intermediate in the aqueous cleavage of the Si-F bond of SiH3-F by water (helped by HF), 3 further explicit waters, etchant at 1 mol/L, associative path; at this point: adduct by B3LYP-D4/C-PCM -> Si-F bond distance (bond to the leaving group) 1.667 Å, internuclear separation R(Si–O) of the new bond 2.413 Å, angle of the new bond relative to the bond to the leaving group 178 deg